Simulation summary

S3Sc2 (P-3m1, #164), nanosheet, number of layers: 1 by HSE06+D3 -> electron affinity 4.73 eV